FePd₂Al₄ (space group R3̄m) by r²SCAN → density ρ 6.137 g cm⁻³, average nearest-neighbor distance ⟨d_NN⟩ 2.535 angstrom, mean interatomic distance between iron and its 14 nearest neighbouring atoms 2.715 angstrom
Cu₄In₄TeSe₃S₄ (space group P1) by GGA-PBEsol → density ρ 5.462 g cm⁻³, average nearest-neighbor distance ⟨d_NN⟩ 2.369 angstrom, lattice parameter along the a axis 6.937 angstrom, b-axis length 6.944 angstrom, c lattice constant 8.055 angstrom, mean interatomic distance between selenium and its 4 nearest neighbouring atoms 2.502 angstrom
Fe₈In (space group C2/m) by GGA-PBEsol → density ρ 8.651 g cm⁻³, average nearest-neighbor distance ⟨d_NN⟩ 2.400 angstrom, mean interatomic distance between indium and its 8 nearest neighbouring atoms 2.603 angstrom
Ag2ZnSnS4 (space group Pmc21) by r²SCAN → density ρ 4.744 g cm⁻³, average nearest-neighbor distance ⟨d_NN⟩ 2.393 angstrom, lattice parameter along the a axis 7.735 angstrom, b-axis length 7.175 angstrom, c lattice constant 6.662 angstrom, mean interatomic distance between silver and its 4 nearest neighbouring atoms 2.565 angstrom; vs measured: Ag2ZnSnS4 (pirquitasite, I-4): density 4.822 g/cm³ (calculated from X-ray cell, X-ray diffraction)
Mg4TaNbO9 (space group P3c1) by HSE → density ρ 5.316 g cm⁻³, average nearest-neighbor distance ⟨d_NN⟩ 1.958 angstrom, lattice parameter along the a axis 5.151 angstrom, c lattice constant 14.01 angstrom, mean interatomic distance between tantalum and its 6 nearest neighbouring atoms 2.001 angstrom, mean interatomic distance between niobium and its 6 nearest neighbouring atoms 2.004 angstrom
VCrFe₁₀Pd₄ (space group Cmmm) by GGA-PBEsol (remark: doubtful) → density ρ 9.310 g cm⁻³, average nearest-neighbor distance ⟨d_NN⟩ 2.478 angstrom, lattice parameter along the a axis 5.397 angstrom, b-axis length 13.31 angstrom, c lattice constant 5.397 angstrom, mean interatomic distance between chromium and its 12 nearest neighbouring atoms 2.515 angstrom
NbW₂Pt₂Si₆ (space group Cm) by r²SCAN → density ρ 10.62 g cm⁻³, average nearest-neighbor distance ⟨d_NN⟩ 2.505 angstrom, lattice parameter along the a axis 8.824 angstrom, b-axis length 3.323 angstrom, c lattice constant 11.20 angstrom, conventional-cell β 104.0 deg
Pt₆AgAu₃Cu₄ (space group P1) by r²SCAN → density ρ 16.93 g cm⁻³, average nearest-neighbor distance ⟨d_NN⟩ 2.652 angstrom, lattice parameter along the a axis 4.859 angstrom, b-axis length 7.173 angstrom, c lattice constant 7.174 angstrom, mean interatomic distance between silver and its 12 nearest neighbouring atoms 2.791 angstrom
VMoNi₁₂Ga₂ (space group I4/mmm) by r²SCAN → density ρ 9.226 g cm⁻³, average nearest-neighbor distance ⟨d_NN⟩ 2.488 angstrom, lattice parameter along the a axis 5.020 angstrom, c lattice constant 14.15 angstrom, mean interatomic distance between gallium and its 12 nearest neighbouring atoms 2.519 angstrom
Pt₁₂SiGe₃ (space group Cm) by r²SCAN → density ρ 17.56 g cm⁻³, average nearest-neighbor distance ⟨d_NN⟩ 2.443 angstrom, lattice parameter along the a axis 7.918 angstrom, b-axis length 7.882 angstrom, c lattice constant 7.844 angstrom, conventional-cell β 92.23 deg
InGaB₂As₂P₂ (space group P1) by GGA-PBEsol → density ρ 4.937 g cm⁻³, average nearest-neighbor distance ⟨d_NN⟩ 2.137 angstrom, mean As NN distance 2.093 angstrom, mean P NN distance 2.026 angstrom
CaPb3Ag4Bi4 (space group Cm) by GGA-PBEsol → density ρ 10.03 g cm⁻³, average nearest-neighbor distance ⟨d_NN⟩ 2.983 angstrom, lattice parameter along the a axis 17.48 angstrom, b-axis length 4.930 angstrom, c lattice constant 8.476 angstrom, conventional-cell β 118.9 deg